PdTe2 (space group P-3m1), Nb substituting for Pd, 1 in 9; GGA-PBEsol; DOS within ~0.4 eV of EF: 0.489 states/eV per atom
monoclinic Cu4SnGeTe6 (space group Cm, no. 8); LDA; DOS within ~0.4 eV of EF: 0.243 states/eV per atom; excess enthalpy over a mechanical mixture of Cm Cu2SnTe3 and Cm Cu2GeTe3: 2.387 meV atom⁻¹
tetragonal HfTiCu2Ge4 (space group P4mm, no. 99); MVS; DOS within ~0.4 eV of EF: 0.383 states/eV per atom
tetragonal HfZrAg (space group P4/nmm, no. 129); r2SCAN+SOC; DOS within ~0.4 eV of EF: 0.885 states/eV per atom
YZr2Cu9 (space group R-3m); r²SCAN (remark: doubtful: the average over energy may be far from the value at the Fermi level itself, and can even change the other way); DOS within ~0.4 eV of EF: 0.653 states/eV per atom
tetragonal TaNbRu4Co2 (space group P4/mmm, no. 123), neutral V_Ru center, supercell of 32 atoms; r2SCAN+SOC; DOS within ~0.4 eV of EF: 1.073 states/eV per atom
hexagonal CaMg14Hf (space group P-6m2, no. 187); GGA-PBEsol; DOS within ~0.4 eV of EF: 0.567 states/eV per atom
tetragonal Mg2FePd9 (space group P4/mmm, no. 123), neutral Mg_Pd center (site 3 of 4), supercell of 48 atoms; r²SCAN; DOS within ~0.4 eV of EF: 0.720 states/eV per atom; spin polarisation in the vicinity of the Fermi level: -18.13 %; largest local magnetic moment (spin contribution): 3.554 μ_B
Cu6SnO8 (space group Fm-3m), neutral Sn-on-Cu antisite, 30-atom cell; BEEF-vdW; DOS within ~0.4 eV of EF: 0.444 states/eV per atom
hexagonal CaIr2Al9 (space group P6/mmm, no. 191), Cu_Ir center, 25% Cu substitution; HSE06; DOS within ~0.4 eV of EF: 0.209 states/eV per atom
monoclinic NbV3O8 (space group C2/m, no. 12); r2SCAN-L; DOS within ~0.4 eV of EF: 0.356 states/eV per atom; spin polarisation in the vicinity of the Fermi level: 67.96 %; largest local magnetic moment (spin contribution): 2.052 μ_B
WMoRh2 (space group Pmm2); GGA-PBEsol; DOS within ~0.4 eV of EF: 0.765 states/eV per atom
cubic Ta3NbRu12 (space group Im-3m, no. 229); GAM; DOS within ~0.4 eV of EF: 1.199 states/eV per atom; excess enthalpy over a mechanical mixture of Pm-3m NbRu3 and Pm-3m TaRu3: -0.152 meV atom⁻¹
tetragonal Ti4MnIr (space group P4/mmm, no. 123), Ag_Ir center, 1/4 substitution; r2SCAN+rVV10; DOS within ~0.4 eV of EF: 1.019 states/eV per atom; spin polarisation in the vicinity of the Fermi level: -25.28 %; largest local magnetic moment (spin contribution): 1.586 μ_B
orthorhombic V2NbMoTe8 (space group Pmm2, no. 25), Hf_V center (site 1 of 2), 1/4 substitution; r²SCAN; DOS within ~0.4 eV of EF: 0.491 states/eV per atom; spin polarisation in the vicinity of the Fermi level: 9.49 %; net spin magnetic moment per cell: 5.035 μ_B; largest local magnetic moment (spin contribution): 1.502 μ_B
Mo2GaC MAX phase; BEEF-vdW; DOS within ~0.4 eV of EF: 0.598 states/eV per atom
monoclinic Mg5Ag6Al (space group C2/m, no. 12); HSE06; DOS within ~0.4 eV of EF: 0.232 states/eV per atom
Hf3Rh2CuGaAl2 (space group Cm), neutral Hf vacancy (site 2 of 2), 27-atom cell; WC; DOS within ~0.4 eV of EF: 0.496 states/eV per atom
B8 aluminum phosphide, Ir_Al center, 1/24 substitution; r2SCAN+SOC; DOS within ~0.4 eV of EF: 0.122 states/eV per atom
tetragonal Ag3Sn (space group I4/mmm, no. 139), Cd_Ag center (site 1 of 2), 1/24 substitution; r²SCAN; DOS within ~0.4 eV of EF: 0.288 states/eV per atom
tetragonal Ti4Al5 (space group I4/mmm, no. 139); r2SCAN+rVV10; DOS within ~0.4 eV of EF: 0.726 states/eV per atom
triclinic Hf3Zr5N8 (space group P-1, no. 2); r²SCAN; DOS within ~0.4 eV of EF: 0.301 states/eV per atom
monoclinic In5AsSb4 (space group C2/m, no. 12); HSE06; DOS within ~0.4 eV of EF: 0.477 states/eV per atom
tetragonal yttrium disilicide, Ag_Si center, 25% Ag substitution; r2SCAN-L; DOS within ~0.4 eV of EF: 0.349 states/eV per atom